Simulation summary

Within r²SCANh, ordered Cd$_{0.2}$Zn$_{0.8}$Te in I$\bar{4}$ is found to have a calculated band gap of 2.18 eV.
CoIn$_{3}$Al$_{8}$Sb$_{12}$(001) surface in P1 was studied in r²SCAN+rVV10, where its surface energy equals 0.77 J/m2.
WMnP$_{2}$ in P2$_{1}$/m was studied in r²SCAN, where its formation energy equals -0.51 eV/atom.
Within r²SCAN, Co5Ga6 in Immm is found to have a bulk modulus of 153 GPa.
CaHfN$_{2}$ in R$\bar{3}$m was studied in r²SCAN, where its static dielectric constant equals 62.9.
trirutile zinc antimonate was studied in HSE06, where its least vertical distance from the electrons' band to the next, near its edge, in HSE06, up to 5 eV equals 2.48 eV.
Within r²SCAN, Y$_{2}$Pt$_{3}$Cu(10$\bar{1}$4) surface in R$\bar{3}$m is found to have a work function of 3.32 eV.
Within r²SCAN+rVV10, the (10-1) surface of AgHg3Cl8 in P-1 is found to have a semilocal electron affinity of 6.74 eV and a semilocal ionisation energy of 7.41 eV.
Hg$_{3}$BeS$_{4}$(114) surface in I$\bar{4}$2m was studied in r²SCAN, where its surface energy equals 0.36 J/m2.
La15InMo8O48 in Cm was studied in HSE06, where its calculated band gap with spin-orbit coupling equals 5.01 eV, its density equals 5.36 g/cm³ and its energy above competing phases equals 77 meV/atom.
Within r²SCAN+rVV10, Sr2(CN2)Cl2 in C2/m is found to have a magnetic moment of 0.00 μB/atom.
Within r²SCAN+rVV10, CuBe2GaSe4 in I-4 is found to have a shear modulus of 43 GPa and a Young's modulus of 110 GPa.